Q: What does hybrid DFT (HSE06) give for the (10-11) facet of IrCo in No. 166 (9.1 Å film) (remark: doubtful: the cells may be in different spin or electronic states, so their differences needn't come from the stated change)?
A: The work function Φ is 4.81 eV.

Q: What does DFT (r2SCAN) give for a (100) film of Mg4PdAl (about 10 Å thick, with Cd for the outermost Mg)?
A: The work function Φ is 4.14 eV.

Q: What does DFT (r2SCAN) give for the (100) facet of AuAgIn in No. 129 (8.9 Å film) (remark: doubtful)?
A: The work function Φ is 4.31 eV.

Task: estimate the rev-vdW-DF2 result for the (010) surface of Ir5Pt in Cmmm (11.6 Å film).
Answer: work function Φ 5.89 eV

Q: What does DFT (PBEsol) give for the (100) facet of Sc2MoSi2 in No. 127 (10.0 Å film)?
A: The work function Φ is 3.78 eV.

Task: estimate the r2SCAN+SOC result for an isolated sheet of Ta6Mo6S11NSe12 (remark: doubtful).
Answer: work function Φ 5.91 eV

Q: What does DFT-LDA give for a film with its surfaces parallel to the (0001) planes of cobalt (about 10 Å thick)?
A: The work function Φ is 5.39 eV.

Task: estimate the r2SCAN+SOC result for the (010) facet of ZrPdGe in No. 11 (5.9 Å film).
Answer: work function Φ 4.24 eV